Computed values

Calculations on an In atom (with a share of the trapped electrons; neighbours O at 2.17, 2.18, 2.23, 2.25 and 2.27 Å; nearest metal Ga at 2.70 Å; 4.92 Å from the defect) at an O vacancy holding one H (charge -1; as H on metal; the missing O was bonded to 1 In and 2 Ga; nearest metals Ga at 1.8 Å, In at 2.4 Å, Ga at 2.8 Å, In at 3.4 Å and Ga at 3.5 Å) in amorphous indium gallium zinc oxide with an atomic ratio of In:Ga:Zn = 3:2:1 with r2SCAN ΔSCF (remark: not checked against measurements; a learned potential made the glass; it may ionize in a larger cell; metals trap two of the electrons, and in HSE06 such forms are almost never as stable as charge +1; without the cell's charged background, about 0.2 eV higher per unit of positive charge) yield a core-level In 3d binding-energy shift (relative to its element's mean in the defect-free film) of -0.93 eV.
Calculations on an In atom (with a share of the trapped electrons; neighbours O at 2.12, 2.19, 2.21, 2.27 and 2.34 Å; nearest metal In at 2.93 Å; 2.08 Å from the defect) at an O vacancy (charge 0; the missing O was bonded to 3 In and 1 Zn; nearest metals In at 2.0 Å, In at 2.1 Å, Zn at 2.5 Å, In at 2.7 Å and Zn at 2.9 Å) in amorphous indium gallium zinc oxide with an atomic ratio of In:Ga:Zn = 3:1:1 with LAK ΔSCF on r2SCAN geometries (remark: not checked against measurements; a learned potential made the glass; it may ionize in a larger cell) yield a core-level In 3d binding-energy shift (relative to its element's mean in the defect-free film) of -0.51 eV.